hydroxyl-terminated wurtzite ZnO(0001) with bridging OH at a surface density of 5.6 nm⁻², surface Zn atom (bonded to 4 O; 1.3 Å below the adsorbate-free surface's top heavy atom) beside the adsorbed product of the step O-H* + Sn(OMe)4 → O-Sn(OMe)3* + MeOH, coverage 0.92 per nm² by HSE06 ΔSCF on r2SCAN+rVV10 geometries (remark: its lab check passed, but had no case like this; the slab has an unscreened polarization field; the slab's own field lowers the top's lines by roughly 0.2 eV against the substrate's; its calibration, in a metal, may not carry over; the product may have lower forms) -> Zn 2p3/2 BE (vs. E_vac of the adsorbate-free surface, one-point calibration to experiment) 1024.84 eV